1. Si–N bond cleavage in Si(NH2)3-N(SiH3)2 (silicon nitride cluster model) via acid hydrolysis with aqueous H3O⁺, 3 further explicit waters, etchant at 1 mol/L, associative path: r2SCAN-D4/SMD//B3LYP-D4 (remark: this method missed its lab check) Gibbs energy of the third intermediate relative to the separated reactants (adduct, 25 °C) -99.6 kJ/mol, Gibbs energy of the fourth intermediate relative to the separated reactants (adduct, 25 °C) -33.8 kJ/mol, Gibbs energy of the fifth transition state relative to the separated reactants (H transfer, 25 °C) -29.2 kJ/mol, Gibbs energy of the fifth intermediate relative to the separated reactants (adduct, 25 °C) -35.0 kJ/mol, Gibbs energy of the sixth transition state relative to the separated reactants (Si-N breaks, 25 °C) -30.8 kJ/mol, Gibbs energy of the product complex relative to the separated reactants (25 °C) -112.6 kJ/mol
2. amorphous InGaZnO_x (In/Ga/Zn molar ratio 3/1/1), O atom (bonded to 3 In and 1 Zn at 2.05 to 2.15 Å), defect-free, quenched sample 1: r2SCAN with semicore states (remark: such values missed their lab check; a learned potential made the glass) quadrupole coupling C_Q of ¹⁷O 3.67 MHz
3. (CH3)3CNH surface species on an MoSi2(112) slab (tetragonal, Si-terminated): rev-vdW-DF2 (remark: this method missed its lab check) formation energy (against CH4(g), NH3(g) and H2(g)) 1.40 eV
4. (3-dimethylaminopropyl)dimethylindium adsorbed on fluorinated bixbyite In2O3(111), with 10.1 F per nm², coverage 0.56 per nm², reacted: split into InC2H6 (on F and O) and C5H12N (on O), 1 In-C and 1 In-N bonds opened: RPBE-D3//r2SCAN+rVV10 (remark: not checked against measurements; electrons probably enter the slab's conduction band, so it's sensitive to the cell and method; one of several forms of this termination; other products may be lower) reactive adsorption energy from the gas (negative if exothermic) -2.17 eV
5. CH2-bridged OSG (SiCOH) with CH2 at 25% of the bridging sites (modeled as Si32C16O48H32), one CO molecule: transition-state theory on r2SCAN+rVV10 (remark: not checked against measurements; the glass is a bond-switching model; uncertain by an order of magnitude or more; a real film may be far more permeable; in some cells the top is approximate, as no saddle converged) log10 of the permeability in mol/(m s Pa) (dilute gas, 25 °C, median over 5 cells) -23.8, log10 of the permeability in mol/(m s Pa) (dilute gas, 200 °C, median over 5 cells) -20.5, log10 of the permeability in mol/(m s Pa) (dilute gas, 400 °C, median over 5 cells) -18.8
6. gaseous Zr(CH2Ph)Cl3, name: (benzyl)trichlorozirconium: B2GP-PLYP-D3(BJ)//ωB97X-D3(BJ) (remark: not checked against measurements; an electronic state is unsure) vertical electron affinity 0.61 eV
7. an extra Mo atom in amorphous Si4O5N2, charge +3, Fermi level at mid-gap, mean over cells' lowest sites: r²SCAN (remark: not checked against measurements; a learned potential made the glass) solution energy (against bulk Mo) 7.07 eV, solution energy (against a free Mo atom) 1.46 eV
8. CH3NC(CH3)NCH adsorbed on Co(0001): RPBE//rev-vdW-DF2 (remark: the same calculation in rev-vdW-DF2 missed its lab check) formation energy (against CH4(g), NH3(g) and H2(g)) 6.17 eV